Crystal; Symmetry; Functional; Zr–F nearest-neighbor distance [Å]; Na–F nearest-neighbor distance [Å]; Ba–F nearest-neighbor distance [Å]
NaBaZrF7; Pnma, orthorhombic; r2SCAN; 2.06; 2.39; 2.72